MgCdSe2 [P-4m2], +0.75% biaxial strain in the (100) plane
functional: HSE
calculated band-gap energy: 2.29 eV

Al4AsSe3 [I4/mmm], on the lattice of Al4AsS3
functional: r²SCAN
mean nearest-neighbour distance: 2.558 angstrom
mean distance d$_{avg}$ of the 6 nearest atoms from the Se site: 2.595 angstrom

Na$_2$Pb$_2$S$_3$ [No. 12]
functional: r²SCAN
formation enthalpy: -0.92 eV per atom

MgZnGeS$_4$ [No. 82], +2.4% [110] uniaxial strain
functional: r²SCAN
c-axis lattice parameter: 10.29 angstrom
calculated density: 3.128 g/cm³
mean nearest-neighbour distance: 2.280 angstrom
minimum distance from Zn to its nearest neighbors: 2.335 angstrom
maximum first-shell Zn–neighbour separation r$_{max}$: 2.338 angstrom
⟨ε$_⊥$⟩: -0.637 %